Simulation summary

With r2SCAN+rVV10, we obtain for the clean GaAs(110) surface after uptake of 4.4 H atoms/nm² (1.35 nm² cell) (remark: from a provisional projection) a mean ICOHP for H-As pairs where the added H binds to 1 As of -5.96 eV and a mean hydrogen–arsenic bond order (ICOBI) for added hydrogen bound to 1 As of 0.95.